First-principles data

r²SCAN gives Ce2(CN2)NCl in Cmmm, No. 65 a dNN(C–N) of 1.23 Å, a dNN(Ce–N) of 2.32 Å and a dNN(Ce–Cl) of 3.23 Å.
r2SCAN+U predicts that AgCoRhF6 in P312, No. 149 (calculated at 600 K) has an upper cut-off frequency enclosing 50% of the integrated spectral thermal conductivity κ(ω) of 47 cm^-1 and an upper cut-off frequency enclosing 90% of the integrated spectral thermal conductivity κ(ω) of 181 cm^-1.
r2SCAN+SOC predicts that CuHg2InS4 in Pmn2_1, No. 31 (remark: The undoped crystal's own electrons and holes change the coefficient by 10 μV/K or more up to 10¹⁹ per cm³ at 300 K, up to 10²⁰ at 600 K and up to 10²⁰ at 900 K, and the second set's often at heavier doping and lower temperature too. Those values, of which some even have their sign reversed, hang on the gap, and on giving electrons and holes the same relaxation time. r2SCAN usually makes a gap too narrow. HSE06 gives these bands a gap of 0.73 eV) has an undoped Seebeck coefficient at 300 K of -82 μV K⁻¹, an undoped Seebeck coefficient at 600 K of -80 μV K⁻¹ and an undoped Seebeck coefficient at 900 K of -81 μV K⁻¹.
r²SCAN predicts that PrRu3B2 in P6/mmm has a phonon energy at 50% accumulation of the 77 K electrical resistivity of 12 meV.
r2SCAN+SOC gives valence-band holes in C12H8O14Sr2 in P-1, No. 2 a Seebeck coefficient (1e+18 cm⁻³ doping, 900 K) of 730 μV K⁻¹, a Seebeck coefficient (1e+19 cm⁻³ doping, 900 K) of 532 μV K⁻¹, a Seebeck coefficient (1e+20 cm⁻³ doping, 900 K) of 333 μV K⁻¹ and a Seebeck coefficient (1e+21 cm⁻³ doping, 900 K) of 131 μV K⁻¹.
r²SCAN predicts that Zn4SeS3 in R3m, No. 160 has a static k value of 9.
HSE06+SOC gives valence-band holes in BiTaO4 in I4_1/a, No. 88 a Seebeck coefficient (1e+18 cm⁻³ doping, 900 K) of 783 μV K⁻¹, a Seebeck coefficient (1e+19 cm⁻³ doping, 900 K) of 585 μV K⁻¹, a Seebeck coefficient (1e+20 cm⁻³ doping, 900 K) of 387 μV K⁻¹ and a Seebeck coefficient (1e+21 cm⁻³ doping, 900 K) of 192 μV K⁻¹.
r²SCAN gives MgTi4(PO4)6 in R-3 a √⟨u²⟩ per Cartesian component for Mg at 0 K of 0.057 Å, a √⟨u²⟩ per Cartesian component for Ti at 0 K of 0.038 Å, a √⟨u²⟩ per Cartesian component for P at 0 K of 0.039 Å and a √⟨u²⟩ per Cartesian component for O at 0 K of 0.059 Å.
r²SCAN gives CuAlGeS4 in I-4, No. 82 a Cu phonon band center of 117 cm^-1, an Al phonon band center of 326 cm^-1, a Ge phonon band center of 207 cm^-1 and a S phonon band center of 267 cm^-1.
r2SCAN+SOC gives holes in Ba2ScSbO6 in Fm-3m a Seebeck coefficient (1e+18 cm⁻³ doping, 300 K) of 740 μV K⁻¹, a Seebeck coefficient (1e+19 cm⁻³ doping, 300 K) of 542 μV K⁻¹, a Seebeck coefficient (1e+20 cm⁻³ doping, 300 K) of 345 μV K⁻¹ and a Seebeck coefficient (1e+21 cm⁻³ doping, 300 K) of 159 μV K⁻¹.
r²SCAN predicts that Mg2HfO4 in C2/m, No. 12 has an energy above the convex hull of 90 meV atom⁻¹, an atomization energy per atom of 6.26 eV per atom, a D_calc of 5.42 g/cm³ and a formation energy with SOC of -3.237 eV per atom.
r²SCAN gives AgBiSCl2 in Cmcm a dNN(Ag–S) of 2.46 Å, a dNN(Bi–S) of 2.68 Å and a dNN(Bi–Cl) of 2.81 Å.
r²SCAN predicts that Mg3BN3 in P4/mmm, No. 123 (calculated at 300 K) has a 50% thermal conductivity accumulation frequency at 100 nm grain size of 196 cm^-1 and a 90% thermal conductivity accumulation frequency at 100 nm grain size of 352 cm^-1.
r2SCAN and r2SCAN+rVV10 predicts that α-BeCl2 has an ωLO,max of 653 cm^-1.
r²SCAN predicts that GaAlS3 in Cc, No. 9 (calculated at 300 K) has a κL of 8.2 W/m·K, a lattice thermal conductivity without isotope scattering of 8.2 W/m·K, a phonon thermal conductivity κph in grains of size 100 nm of 4.1 W/m·K, a lattice contribution to the thermal diffusivity of 5.0 mm²/s, a heat capacity at constant volume (Cv) of 1.63 MJ/(m³ K) and a heat-capacity-weighted anharmonic linewidth-to-frequency ratio in percent of 0.98.
r2SCAN+rVV10 predicts that InP2S6 in R3, No. 146 (calculated at 300 K) has a 50% thermal conductivity accumulation frequency at 100 nm grain size of 41 cm^-1 and a 90% thermal conductivity accumulation frequency at 100 nm grain size of 72 cm^-1.
r2SCAN+SOC gives valence-band holes in C7H7MgNO6 in C2/c, No. 15 (remark: The holes are so heavy that they may hop rather than move in bands, which the calculation assumes) a Seebeck coefficient (1e+18 cm⁻³ doping, 900 K) of 827 μV K⁻¹, a Seebeck coefficient (1e+19 cm⁻³ doping, 900 K) of 629 μV K⁻¹, a Seebeck coefficient (1e+20 cm⁻³ doping, 900 K) of 430 μV K⁻¹ and a Seebeck coefficient (1e+21 cm⁻³ doping, 900 K) of 232 μV K⁻¹.
r2SCAN+rVV10 predicts that SrMg2Bi2 in P-3m1, No. 164 has a phonon cut-off frequency ν_max of 266 cm^-1, a highest zone-center longitudinal optical phonon frequency of 247 cm^-1, a mean phonon frequency of 131 cm^-1, an equivalent Debye temperature for the first phonon frequency moment of 251 K, a width of the largest phonon bandgap of 44 cm^-1 and a phonon zero-point energy EZP of 24.3 meV atom⁻¹.
HSE gives wurtzite-stannite Cu2ZnGeS4 in Pmn2_1, No. 31 a high-frequency dielectric constant of 6.56, an optical refractive index of 2.56, a birefringence of 0.104, a reflectance in the transparent region below the gap of 0.192 and a clamped-ion polarisability of 23.0 Å³ per formula unit. As measured, Cu2ZnGeS4 (phase not stated) has an electronic permittivity of 6.3 (Sellmeier extrapolation to infinite wavelength, spectroscopic ellipsometry) and a refractive index of 2.65 (at 886 nm, at photon energy 1.4 eV).
r²SCAN gives Li2Cr2O7·2H2O in C2/c, No. 15 a strongest IR peak position of 3549 cm^-1, an infrared intensity IIR of the strongest IR-active phonon of 1696 km/mol, a sum of IR intensities of 11049 km/mol and an ωLO,max of 3572 cm^-1.
HSE predicts that K11LiMn4O16 in I-42m, No. 121 has a high-frequency dielectric constant of 2.76, an optical refractive index of 1.66, a birefringence of 0.002, a reflectance in the transparent region below the gap of 0.062 and a clamped-ion polarisability of 47.0 Å³ per formula unit.
HSE predicts that holes in Bi7Ta3O18 in P1 (remark: The holes are so heavy that they may hop rather than move in bands, which the calculation assumes) has a Seebeck coefficient (1e+18 cm⁻³ doping, 600 K) of 683 μV K⁻¹, a Seebeck coefficient (1e+19 cm⁻³ doping, 600 K) of 485 μV K⁻¹, a Seebeck coefficient (1e+20 cm⁻³ doping, 600 K) of 285 μV K⁻¹ and a Seebeck coefficient (1e+21 cm⁻³ doping, 600 K) of 73 μV K⁻¹.
r2SCAN+rVV10 gives Al2BiSb in I-42d, No. 122 a lattice vibrational free energy at 50 K of 33 meV atom⁻¹, a lattice vibrational free energy at 100 K of 28 meV atom⁻¹, a lattice vibrational free energy at 200 K of 7 meV atom⁻¹, a lattice vibrational free energy at 298 K of -25 meV atom⁻¹, a lattice vibrational free energy at 600 K of -163 meV atom⁻¹ and a lattice vibrational free energy at 1000 K of -406 meV atom⁻¹.
r²SCAN predicts that Nb3Te4 in P6_3/m, No. 176 has a ħΩ_p of 1.7 eV, a root-mean-square Fermi velocity of 0.22 ×10⁶ m/s, a logarithmic average phonon frequency ω_log of 12 meV, a λ-weighted rms phonon frequency √⟨ω²⟩ of 15 meV, an Eliashberg function moment 2∫ω α²F(ω) dω of 180 meV² and a phonon energy ħω where cumulative λ(ω) reaches λ/2 of 10 meV.